Calculations on monolayer WTe2 stacked on monolayer Mo0.5W0.5Te2 with r2SCAN+rVV10 with HSE06 band edges yield a conduction band discontinuity ΔEc (positive if higher in the top layer) of 0.017 eV.
With r2SCAN+rVV10 with HSE06 band edges, we obtain for monolayer HfS3 stacked on monolayer GeS a conduction band discontinuity ΔEc (positive if higher in the top layer) of -1.506 eV.